Simulation summary

(01-1) CaGeO3 wollastonite surface, O-terminated, with O and O beneath, from the bulk band edges / r²SCAN / E_vac − E_VBM: 7.52 eV
Ca2InRhO6 (P21/c), (010) surface, ending in O over O and Ca, from the bulk band edges / HSE / E_vac − E_VBM: 6.71 eV
pyroxmangite (MnSiO3) (P-1), (100) surface, ending in O (out of MnO3) over Mn (out of MnO), O (out of MnO), MnO2 (out of MnO3) and Si, from the bulk band edges / r²SCAN+U / E_vac − E_VBM: 6.15 eV
MnFeO(BO3) (Pnma), (010) surface, ending in half a plane of MnFeO(BO3) over MnFeO(BO3), from the bulk band edges / r²SCAN+U / E_vac − E_VBM: 4.62 eV
(40-1) F2FeN surface (No. 12), F-terminated, with Fe beneath, from the bulk band edges / r²SCAN+U+rVV10 / E_vac − E_VBM: 5.95 eV
(10-10) stillwellite-type BO5PSr surface, terminated by O (out of SrPO), with O, SrP (out of SrPO) and O beneath, from the bulk band edges / r²SCAN / E_vac − E_VBM: 7.38 eV
CsBeAsO4 (Pna21), (110) surface, ending in half a plane of O over 2 Cs, from the bulk band edges / HSE / E_vac − E_VBM: 7.16 eV
(10-11) CdCl2-type I2Ni surface (No. 166), I-terminated, with Ni beneath, from the bulk band edges / HSE / E_vac − E_VBM: 6.79 eV
(001) Ba2Cd2Cu2S5 surface (No. 12), terminated by a half-occupied layer of S, with S and Ba beneath, from the bulk band edges / r²SCAN / E_vac − E_VBM: 5.48 eV
(0001) AlCs6K3Sb4 surface (No. 194), terminated by a half-occupied layer of Cs, with Sb beneath, from the bulk band edges / r²SCAN+rVV10 / E_vac − E_VBM: 2.32 eV
(001) H-type La2O7Si2 surface, O-terminated, with O and LaO2 beneath, from the bulk band edges / r²SCAN / E_vac − E_VBM: 6.21 eV
(110) ordered AgIn0.5Al0.5Te2 surface (No. 82), Te-terminated, with AgIn beneath, from the bulk band edges / HSE / E_vac − E_VBM: 5.56 eV
(100) GeNi3S4 surface (No. 5), NiGe-terminated, with S beneath, from the bulk band edges / HSE / E_vac − E_VBM: 5.11 eV
(012) Cs2In2O16Te6 surface (No. 2), O-terminated, with a half-occupied layer of Te and Cs beneath, from the bulk band edges / r²SCAN / E_vac − E_VBM: 6.08 eV
(100) Cu4S3Sr surface (No. 63), Cu4S3Sr-terminated, with Cu4S3Sr beneath, from the bulk band edges / r²SCAN / E_vac − E_VBM: 4.20 eV
(110) O20Sn7Ti3 surface (No. 65), terminated by 5 O, with TiSn4 beneath, from the bulk band edges / r²SCAN / E_vac − E_VBM: 8.18 eV
(100) CuAu-ordered Ga0.5Al0.5N surface, AlN-terminated, with GaN beneath, from the bulk band edges / r²SCAN / E_vac − E_VBM: 6.09 eV
(11-20) ordered Hg0.2Cd0.8Te surface (No. 160), HgCd4Te5-terminated, with HgCd4Te5 beneath, from the bulk band edges / r²SCAN+rVV10 / E_vac − E_VBM: 5.35 eV
(001) ordered Sb2Se1.5S1.5 surface (No. 11), Se-terminated, with Sb and Se beneath, from the bulk band edges / r²SCAN+rVV10 / E_vac − E_VBM: 5.38 eV
(110) luzonite-type In0.75Ga0.25As surface (No. 215), As-terminated, with 2 In beneath, from the bulk band edges / r²SCAN+rVV10 / E_vac − E_VBM: 5.04 eV
GeSe2 (Ibam), (110) surface, ending in Se over Se and 2 Ge, from the bulk band edges / HSE / E_vac − E_VBM: 6.31 eV
(001) Ba2Nb6O21Te2 surface (No. 12), terminated by a half-occupied layer of O, with Ba beneath, from the bulk band edges / HSE / E_vac − E_VBM: 6.62 eV
BeCdSn2As4 (I-42m), (001) surface, ending in half a plane of BeCd over 2 As, from the bulk band edges / HSE / E_vac − E_VBM: 5.45 eV
(11-2) Cr3MgO9 surface (No. 9), terminated by a half-occupied layer of O, with MgO and CrO beneath, from the bulk band edges / HSE / E_vac − E_VBM: 7.26 eV
(11-20) CdInPS surface (No. 160), CdInPS-terminated, with CdInPS beneath, from the bulk band edges / HSE / E_vac − E_VBM: 5.88 eV
(001) AgS4ScSn surface (No. 74), Sn2S4-terminated, with Ag beneath, from the bulk band edges / r²SCAN / E_vac − E_VBM: 5.95 eV
C16H12N2O5Pb (C2/c), (021) surface, ending in H (out of PbOH2) over H (out of CH), CH (out of C2H4), C (out of C2O), half a plane of C, CH, H, CO (out of C2O), CH3 (out of C2H4), C, CH, C (out of CH), C2N, PbOH (out of PbOH2) and N, from the bulk band edges / HSE / E_vac − E_VBM: 5.47 eV
(110) AgCu2PSe4 surface (No. 121), AgPSe2-terminated, with Se beneath, from the bulk band edges / HSE / E_vac − E_VBM: 6.13 eV
(010) BiF3 surface (No. 62), F-terminated, with BiF beneath, from the bulk band edges / r²SCAN / E_vac − E_VBM: 8.68 eV
(111) spinel Ga2O4Zn surface (No. 227), terminated by a half-occupied layer of Ga, with Zn beneath, from the bulk band edges / HSE / E_vac − E_VBM: 6.04 eV
(001) BrRe3S4 surface (No. 14), Br-terminated, with S, ReS2 and 2 Re beneath, from the bulk band edges / HSE / E_vac − E_VBM: 7.24 eV
(001) Li3N4NbSr2 surface (No. 58), Li2SrN2-terminated, with Li2Sr2Nb2N4 beneath, from the bulk band edges / HSE / E_vac − E_VBM: 3.39 eV